DFT results

Compound	Space group	System	Method	Remark	Average outward relaxation of the first-neighbor shell around the defect [angstrom]	Largest host-atom relaxation distance [angstrom]
C₂MgSSc₄	P6̄m2	V_Sc× center (6-fold site), cell size N_atoms = 32	DFT-r2SCAN	-	0.096	0.185
BaO₃Ti	Pm	V_Ba× center, cell size N_atoms = 30	DFT-r2SCAN	-	0.041	0.109
HfPt9Sn2	P4/mmm	neutral Pt vacancy (site 2 of 4), 24-atom cell	DFT-r2SCAN	-	-0.039	0.110
Te₂Ti	R3̄m	V_Te× center, cell size N_atoms = 36	r2SCAN+D3(BJ)	-	0.344	0.382
Ba4As	I4/m	neutral As vacancy, 25-atom cell	DFT-PBEsol	-	0.159	0.164
AcFeH₆Na	P3m1	V_H× center (site 1 of 2), cell size N_atoms = 27	DFT-r2SCAN	-	0.030	0.157
AgPd₂Sr₅	Fmmm	V_Ag× center, cell size N_atoms = 32	DFT-r2SCAN	-	0.058	0.081
Ni₅Rh₃	I4̄m2	V_Ni× center (next to 6 Ni and 6 Rh), cell size N_atoms = 32	DFT-r2SCAN	-	-0.015	0.045
Pt₅Rh₆Ta	Cmmm	V_Rh× center (next to 7 Pt, 4 Rh and 1 Ta), cell size N_atoms = 36	DFT-r2SCAN	-	-0.029	0.077
BaGe₂YZn₂	P6₃/mmc	V_Y× center, cell size N_atoms = 36	DFT-r2SCAN	-	-0.127	0.288
Al₈Ni₃	C2/m	V_Al× center (site 4 of 4), cell size N_atoms = 33	DFT-PBEsol	-	-0.089	1.213
S₂Te₅Zn₇	R3m	V_Zn× center (site 6 of 7), cell size N_atoms = 42	DFT-r2SCAN	-	-0.152	0.198
TiZnZr₄	Cmmm	Ti_Zn× center, cell size N_atoms = 36	DFT-r2SCAN	-	-0.026	0.163
Ge₃Ta₂Ti₃	P6₃/mcm	V_Ta× center, cell size N_atoms = 32	DFT-r2SCAN	-	-0.074	0.088
Cr₄InNiSe₈	F4̄3m	V_Cr× center, cell size N_atoms = 28	DFT-PBEsol	doubtful	0.016	0.258
Al₉Cu₄Ni₂	P3̄m1	V_Cu× center (next to 8 Al and 3 Cu), cell size N_atoms = 45	DFT-r2SCAN	-	-0.055	0.146
YCuSi	Pmmm	neutral Y vacancy (next to 4 Cu and 8 Si), 24-atom cell	DFT-PBEsol	-	-0.018	0.043
SeTe₇V₃W	R3m	Vac_V× center (site 2 of 3), cell size N_atoms = 36	r2SCAN+rVV10	-	0.604	1.603
Cd2Zn2S3Te	Pm	neutral Zn-on-Cd antisite (next to 3 S and 1 Te), 32-atom cell	DFT-r2SCAN	-	-0.162	0.167
BaHgNaSb	F4̄3m	Na_Ba× center, cell size N_atoms = 32	DFT-r2SCAN	-	-0.228	0.357
Mg6VCrO8	P4/mmm	neutral Mg vacancy (site 1 of 3), 32-atom cell	DFT-r2SCAN	-	0.120	0.154
Bi₂InTi₅	C2/c	In_Bi× center, cell size N_atoms = 32	DFT-r2SCAN	-	-0.042	0.068
Nb₂S₅SeW	Cm	V_W× center, cell size N_atoms = 36	r2SCAN+D3(BJ)	-	0.113	0.180
As₂Cr	Pnn2	V_As× center, cell size N_atoms = 36	DFT-PBEsol	-	-0.062	0.252
Ba₂O₆UZn	Fm3̄m	V_O× center, cell size N_atoms = 40	DFT-PBEsol	-	0.040	0.135
Nb3Fe7CoAl	P3m1	neutral Nb vacancy (next to 3 Al, 3 Co, 9 Fe and 1 Nb), 36-atom cell	DFT-r2SCAN	not the ground state	-0.025	0.122
Ta2W2MoRu5	P2/m	neutral Mo-on-Ru antisite (next to 6 Ru, 4 Ta and 4 W), 30-atom cell	DFT-r2SCAN	-	0.001	0.041
CdPbSn₂Te₄	P2/m	V_Sn× center (site 1 of 2), cell size N_atoms = 32	DFT-r2SCAN	-	0.098	0.222
Al₃As₄In₃Sb₂	Cm	V_Sb× center (next to 4 Al), cell size N_atoms = 36	DFT-r2SCAN	-	-0.107	0.781
Ge₃Ir₆SiY	P6̄m2	Si_Ge× center, cell size N_atoms = 33	DFT-r2SCAN	-	-0.045	0.053
OTl₂	R3̄m	V_Tl× center (site 1 of 2), cell size N_atoms = 24	r2SCAN+rVV10	-	0.220	0.220
Pt₃SSe₇Sn	P3m1	V_Pt× center (site 1 of 3), cell size N_atoms = 36	r2SCAN+D3(BJ)	-	-0.174	0.508